Relaxed structures from a DFT study of these cases:
- cleavage on the (211) plane of CaO (Fm-3m)
- the (211) surface of CaO (Fm-3m)

They can include metastable forms, forms that only their symmetry keeps from distorting, and reference structures, such as a clean host or a free molecule. Many lattices were held, and may come from another functional. Learned potentials proposed many of the starting structures, and made any amorphous part.

A slab (16 Ca and 16 O atoms), relaxed in r2SCAN with the first 8 atoms held:
32
Lattice="3.3882 0 0 0 8.2994 0 0 0 27.2" pbc="T T F"
O 1.694 1.383 12.119
Ca 1.694 5.533 12.119
Ca 0 2.766 13.097
O 0 6.916 13.097
Ca 1.694 0 14.075
O 1.694 4.15 14.075
O 0 1.383 15.053
Ca 0 5.533 15.053
O 1.694 1.576 6.528
Ca 1.694 5.716 6.472
Ca 0 2.648 7.229
O 0 6.766 7.23
Ca 1.694 0.085 8.077
O 1.694 4.288 8.113
O 0 1.385 9.219
Ca 0 5.546 9.254
Ca 1.694 2.743 10.153
O 1.694 6.908 10.173
Ca 0 0.001 11.121
O 0 4.137 11.128
O 1.694 6.929 16.044
Ca 1.694 2.766 16.051
Ca 0 0.024 17.018
O 0 4.158 16.999
Ca 1.694 5.52 17.917
O 1.694 1.382 17.953
Ca 0 2.682 19.094
O 0 6.778 19.058
Ca 1.694 0.118 19.942
O 1.694 4.3 19.941
O 0 1.19 20.644
Ca 0 5.35 20.7

A slab (16 Ca and 16 O atoms), relaxed in r2SCAN with the first 8 atoms held:
32
Lattice="3.3882 0 0 0 8.2994 0 0 0 27.2" pbc="T T F"
O 1.694 1.383 12.119
Ca 1.694 5.533 12.119
Ca 0 2.766 13.097
O 0 6.916 13.097
Ca 1.694 0 14.075
O 1.694 4.15 14.075
O 0 1.383 15.053
Ca 0 5.533 15.053
Ca 1.699 7.647 5.816
O 1.695 1.368 6.388
O 0.004 7.117 7.087
Ca 0.001 2.671 7.221
O 1.695 4.049 8.216
Ca 1.693 0.121 8.438
Ca 0.001 5.507 8.953
O 0 1.406 9.257
O 1.694 6.917 10.13
Ca 1.694 2.844 10.195
O 0 4.172 11.154
Ca 0 8.282 11.19
Ca 1.694 2.784 15.982
O 1.694 6.894 16.017
O 0 4.148 17.042
Ca 0 8.221 16.977
O 1.694 1.36 17.915
Ca 1.695 5.559 18.219
Ca 3.387 2.645 18.734
O 0.001 7.017 18.956
Ca 1.695 0.095 19.951
O 1.698 3.949 20.085
O 0.001 1.398 20.783
Ca 0.005 3.419 21.356

A slab (32 Ca and 32 O atoms), relaxed in r2SCAN with the first 16 atoms held:
64
Lattice="6.7764 0 0 0 8.2994 0 0 0 27.2" pbc="T T F"
O 1.694 1.383 12.119
O 5.083 1.383 12.119
Ca 1.694 5.533 12.119
Ca 5.083 5.533 12.119
Ca 0 2.766 13.097
Ca 3.388 2.766 13.097
O 0 6.916 13.097
O 3.388 6.916 13.097
Ca 1.694 0 14.075
Ca 5.083 0 14.075
O 1.694 4.149 14.075
O 5.083 4.149 14.075
O 0 1.383 15.053
O 3.388 1.383 15.053
Ca 0 5.533 15.053
Ca 3.388 5.533 15.053
Ca 1.694 7.65 5.824
Ca 5.083 7.65 5.824
O 1.694 1.371 6.397
O 5.083 1.371 6.397
O 0 7.118 7.093
O 3.388 7.118 7.093
Ca 0 2.677 7.226
Ca 3.388 2.677 7.226
O 1.694 4.053 8.221
O 5.083 4.053 8.221
Ca 1.694 0.126 8.444
Ca 5.083 0.126 8.444
Ca 0 5.512 8.956
Ca 3.388 5.512 8.956
O 0 1.409 9.262
O 3.388 1.409 9.262
O 1.694 6.919 10.133
O 5.083 6.919 10.133
Ca 1.694 2.846 10.199
Ca 5.083 2.846 10.199
O 0 4.172 11.158
O 3.388 4.172 11.158
Ca 0 8.283 11.193
Ca 3.388 8.283 11.193
Ca 1.694 2.783 15.979
Ca 5.083 2.783 15.979
O 1.694 6.893 16.013
O 5.083 6.893 16.013
O 0 4.147 17.038
O 3.388 4.147 17.038
Ca 0 8.219 16.973
Ca 3.388 8.219 16.973
O 1.694 1.357 17.909
O 5.083 1.357 17.909
Ca 1.694 5.553 18.216
Ca 5.083 5.553 18.216
Ca 0 2.64 18.728
Ca 3.388 2.64 18.728
O 0 7.013 18.951
O 3.388 7.013 18.951
Ca 1.694 0.089 19.946
Ca 5.083 0.089 19.946
O 1.694 3.947 20.079
O 5.083 3.947 20.079
O 0 1.396 20.774
O 3.388 1.396 20.774
Ca 0 3.416 21.348
Ca 3.388 3.416 21.348

A slab (32 Ca and 32 O atoms), relaxed in r2SCAN with the first 20 atoms held:
64
Lattice="6.7764 0 0 0 8.2994 0 0 0 28.1" pbc="T T F"
O 1.694 1.383 12.119
O 5.083 1.383 12.119
Ca 1.694 5.533 12.119
Ca 5.083 5.533 12.119
Ca 0 2.766 13.097
Ca 3.389 2.766 13.097
O 0 6.916 13.097
O 3.389 6.916 13.097
Ca 1.694 0 14.075
Ca 5.083 0 14.075
O 1.694 4.15 14.075
O 5.083 4.15 14.075
O 0 1.383 15.053
O 3.389 1.383 15.053
Ca 0 5.533 15.053
Ca 3.389 5.533 15.053
Ca 1.694 2.766 16.031
Ca 5.083 2.766 16.031
O 1.694 6.916 16.031
O 5.083 6.916 16.031
Ca 1.694 7.606 5.906
O 1.694 1.471 6.398
O 0.129 7.167 7.333
O 3.259 7.167 7.333
Ca 0.127 2.791 7.367
Ca 3.261 2.791 7.367
O 5.083 3.963 8.128
Ca 5.083 8.158 8.187
O 1.694 4.052 8.284
Ca 1.694 0.114 8.487
Ca 0.019 5.565 8.999
Ca 3.37 5.565 8.999
O 3.425 1.449 9.211
O 6.74 1.449 9.211
O 5.083 6.903 10.101
Ca 5.083 2.797 10.173
O 1.694 6.916 10.212
Ca 1.694 2.834 10.268
O 3.391 4.167 11.155
O 6.775 4.167 11.155
Ca 3.412 8.285 11.162
Ca 6.754 8.285 11.162
Ca 0.023 0.014 16.988
Ca 3.366 0.014 16.988
O 0.002 4.132 16.995
O 3.386 4.132 16.995
O 5.083 1.383 17.938
Ca 5.083 5.465 17.882
O 1.694 1.396 18.048
Ca 1.694 5.502 17.977
O 0.037 6.85 18.939
O 3.352 6.85 18.939
Ca 3.407 2.734 19.151
Ca 6.758 2.734 19.151
Ca 5.083 8.185 19.663
O 5.083 4.247 19.866
Ca 1.694 0.141 19.963
O 1.694 4.336 20.022
O 3.518 1.132 20.817
O 6.648 1.132 20.817
Ca 3.516 5.508 20.783
Ca 6.65 5.508 20.783
O 5.083 6.828 21.752
Ca 5.083 0.693 22.244

A slab (32 Ca and 32 O atoms), relaxed in r2SCAN with the first 20 atoms held:
64
Lattice="6.7764 0 0 0 8.2994 0 0 0 28.1" pbc="T T F"
O 1.694 1.383 12.119
O 5.082 1.383 12.119
Ca 1.694 5.533 12.119
Ca 5.082 5.533 12.119
Ca 0 2.767 13.097
Ca 3.388 2.767 13.097
O 0 6.916 13.097
O 3.388 6.916 13.097
Ca 1.694 0 14.075
Ca 5.082 0 14.075
O 1.694 4.15 14.075
O 5.082 4.15 14.075
O 0 1.383 15.053
O 3.388 1.383 15.053
Ca 0 5.533 15.053
Ca 3.388 5.533 15.053
Ca 1.694 2.767 16.031
Ca 5.082 2.767 16.031
O 1.694 6.916 16.031
O 5.082 6.916 16.031
O 5.082 1.702 6.412
Ca 1.694 5.918 6.367
Ca 3.547 2.833 7.361
Ca 6.618 2.833 7.361
O 0.176 6.977 7.365
O 3.213 6.977 7.365
Ca 5.082 8.208 7.728
O 1.694 4.178 7.823
O 5.082 4.101 8.367
Ca 1.694 8.28 8.394
O 0.056 1.459 9.167
O 3.332 1.459 9.167
Ca 3.451 5.577 9.151
Ca 6.714 5.577 9.151
Ca 5.082 2.737 10.208
Ca 1.694 2.776 10.207
O 1.694 6.91 10.208
O 5.082 6.905 10.172
O 0.018 4.15 11.14
O 3.37 4.15 11.14
Ca 3.417 8.291 11.124
Ca 6.748 8.291 11.124
Ca 0.029 0.009 17.026
Ca 3.36 0.009 17.026
O 3.406 4.15 17.01
O 6.759 4.15 17.01
O 5.082 1.39 17.942
Ca 5.082 5.524 17.943
Ca 1.694 5.563 17.941
O 1.694 1.395 17.978
Ca 0.063 2.723 18.999
Ca 3.326 2.723 18.999
O 3.444 6.841 18.983
O 6.721 6.841 18.983
Ca 5.082 0.019 19.756
O 1.694 4.199 19.783
O 5.082 4.122 20.327
Ca 1.694 0.092 20.421
O 3.564 1.323 20.785
O 6.601 1.323 20.785
Ca 0.158 5.467 20.789
Ca 3.23 5.467 20.789
O 1.694 6.598 21.738
Ca 5.082 2.382 21.783
